DFT results

tetragonal neodymium disilicate (Nd$_{2}$Si$_{2}$O$_{7}$) in P4$_{1}$2$_{1}$2, No. 92, F on the O site
functional: r²SCAN, against HSE06's band edges
remark: 4f levels left out
defect's donor level, below the conduction-band bottom: 1.19 eV
defect's acceptor level, above the valence-band top: 5.04 eV
depth of F's deepest level: 1.19 eV

hexagonal Be$_{3}$Al$_{2}$N$_{4}$ in P6$_{3}$/mmc, No. 194, F on the N site
functional: r²SCAN, against HSE06's band edges
defect's donor level, below the conduction-band bottom: 1.73 eV
depth of F's deepest level: 1.73 eV

tetragonal CuBe$_{2}$GaTe$_{4}$ in I$\bar{4}$2m, No. 121, H interstitial defect
functional: r²SCAN+rVV10, against HSE06's band edges
defect's donor level, below the conduction-band bottom: 1.08 eV
defect's acceptor level, above the valence-band top: 0.52 eV
defect's deepest level, from the nearer band edge: 0.52 eV
formation energy of interstitial H⁺ at the valence-band top: 1.54 eV

orthorhombic lead aluminate (PbAl$_{2}$O$_{4}$) in Ama2, No. 40, N on the O site
functional: r²SCAN, against HSE06's band edges
defect's donor level, below the conduction-band bottom: 4.36 eV
defect's acceptor level, above the valence-band top: 2.25 eV
depth of N's deepest level: 2.25 eV

tetragonal InAl$_{3}$P$_{4}$ in I$\bar{4}$2m, No. 121, Si on the P site
functional: r²SCAN, against HSE06's band edges
defect's donor level, below the conduction-band bottom: 2.22 eV
defect's deepest level, from the nearer band edge: 0.77 eV
dopant acceptor level above the valence-band top: 0.77 eV

cubic silicon ditelluride (SiTe$_{2}$) in I2$_{1}$3, No. 199, H interstitial defect
functional: r²SCAN+rVV10, against HSE06's band edges
defect's donor level, below the conduction-band bottom: 1.16 eV
defect's acceptor level, above the valence-band top: 0.93 eV
defect's deepest level, from the nearer band edge: 0.93 eV
formation energy of interstitial H⁺ at the valence-band top: 0.83 eV

chalcopyrite ZnGeAs2 in I-42d, interstitial H
functional: r²SCAN, against HSE06's band edges
defect's donor level, below the conduction-band bottom: 0.26 eV
defect's acceptor level, above the valence-band top: 0.78 eV
defect's deepest level, from the nearer band edge: 0.26 eV
formation energy of interstitial H⁺ at the valence-band top: 1.28 eV

CsPt2Se3 in R-3m, interstitial H
functional: r²SCAN+rVV10, against HSE06's band edges
defect's donor level, below the conduction-band bottom: 0.68 eV
defect's acceptor level, above the valence-band top: 1.49 eV
defect's deepest level, from the nearer band edge: 0.68 eV

weberite-type Y$_{3}$TaO$_{7}$ in C222$_{1}$, No. 20, H interstitial defect
functional: r²SCAN, against HSE06's band edges
defect's donor level, below the conduction-band bottom: 1.89 eV
defect's acceptor level, above the valence-band top: 3.25 eV
defect's deepest level, from the nearer band edge: 1.89 eV
formation energy of interstitial H⁺ at the valence-band top, from H2 gas: -1.88 eV

tetragonal BeAl$_{2}$SiN$_{4}$ in I$\bar{4}$2m, No. 121, Cu interstitial defect
functional: a hydrogen-like model (on r²SCAN's band mass)
remark: a hydrogen-like estimate
defect's donor level, below the conduction-band bottom: 0.07 eV

orthorhombic CaHf$_{2}$SiO$_{7}$ in Cmcm, No. 63, Cl on the O site
functional: r²SCAN, against HSE06's band edges
defect's donor level, below the conduction-band bottom: 0.73 eV
defect's deepest level, from the nearer band edge: 0.73 eV

orthorhombic Cs$_{2}$Cd$_{3}$Te$_{4}$ in Ibam, No. 72, Na on the Cd site
functional: r²SCAN+rVV10, against HSE06's band edges
defect's donor level, below the conduction-band bottom: 2.17 eV
dopant acceptor level above the valence-band top: 0.38 eV
defect's deepest level, from the nearer band edge: 0.38 eV

monoclinic K$_{3}$GePo$_{3}$ in C2/c, No. 15, H interstitial defect
functional: r²SCAN+rVV10, against HSE06's band edges
defect's donor level, below the conduction-band bottom: 0.30 eV
defect's acceptor level, above the valence-band top: 1.01 eV
defect's deepest level, from the nearer band edge: 0.30 eV

AlBO3 in C2/c, interstitial Cl
functional: r²SCAN+rVV10, against HSE06's band edges
defect's donor level, below the conduction-band bottom: 4.97 eV
defect's acceptor level, above the valence-band top: 3.67 eV
defect's deepest level, from the nearer band edge: 3.67 eV

monoclinic Cs$_{2}$CaSnI$_{6}$ in P2$_{1}$/c, No. 14, H interstitial defect
functional: r²SCAN+rVV10, against HSE06's band edges
defect's donor level, below the conduction-band bottom: 1.24 eV
defect's acceptor level, above the valence-band top: 0.52 eV
defect's deepest level, from the nearer band edge: 0.52 eV

rhombohedral Ca$_{2}$SeS in R$\bar{3}$m, No. 166, P on the S site
functional: r²SCAN+rVV10, against HSE06's band edges
defect's donor level, below the conduction-band bottom: 3.04 eV
dopant acceptor level above the valence-band top: 1.08 eV
defect's deepest level, from the nearer band edge: 1.08 eV

orthorhombic Tm$_{3}$GaO$_{6}$ in Cmc2$_{1}$, No. 36, Ru interstitial defect
functional: r²SCAN, against HSE06's band edges
remark: 4f levels left out
defect's donor level, below the conduction-band bottom: 2.00 eV
defect's acceptor level, above the valence-band top: 5.06 eV
defect's deepest level, from the nearer band edge: 2.53 eV

orthorhombic calcium metagermanate perovskite, F interstitial defect
functional: r²SCAN, against HSE06's band edges
defect's donor level, below the conduction-band bottom: 1.25 eV
defect's acceptor level, above the valence-band top: 2.63 eV
defect's deepest level, from the nearer band edge: 1.25 eV

triclinic HfZr$_{3}$O$_{8}$ in P$\bar{1}$, No. 2, Li interstitial defect
functional: r²SCAN, against HSE06's band edges
defect's donor level, below the conduction-band bottom: 0.52 eV
defect's deepest level, from the nearer band edge: 0.52 eV

PbGa3Te3I2 in P3m1, interstitial H
functional: r²SCAN+rVV10, against HSE06's band edges
defect's donor level, below the conduction-band bottom: 0.73 eV
defect's acceptor level, above the valence-band top: 0.33 eV
defect's deepest level, from the nearer band edge: 0.33 eV
formation energy of interstitial H⁺ at the valence-band top: 1.26 eV

tetragonal In$_{2}$SbP in I$\bar{4}$2d, No. 122, H interstitial defect
functional: a hydrogen-like model (on r²SCAN's band mass)
remark: a hydrogen-like estimate
defect's donor level, below the conduction-band bottom: 0.00 eV
defect's deepest level, from the nearer band edge: 0.00 eV

orthorhombic indium monoselenide (InSe) in Pnnm, No. 58, H interstitial defect
functional: r²SCAN, against HSE06's band edges
defect's donor level, below the conduction-band bottom: 0.36 eV
defect's acceptor level, above the valence-band top: 1.22 eV
defect's deepest level, from the nearer band edge: 0.36 eV
formation energy of interstitial H⁺ at the valence-band top: 0.63 eV

RbNa2Tl4I7 in I4/mmm, interstitial H
functional: r²SCAN, against HSE06's band edges
defect's donor level, below the conduction-band bottom: 1.70 eV
defect's acceptor level, above the valence-band top: 1.37 eV
defect's deepest level, from the nearer band edge: 1.37 eV

monoclinic PtMo$_{2}$O$_{8}$ in C2/c, No. 15, N on the O site
functional: r²SCAN, against HSE06's band edges
defect's donor level, below the conduction-band bottom: 1.59 eV
defect's acceptor level, above the valence-band top: 1.84 eV
defect's deepest level, from the nearer band edge: 0.84 eV
peak energy of the acceptor's emission: 1.27 eV
defect's classical barrier to capture: 0.71 eV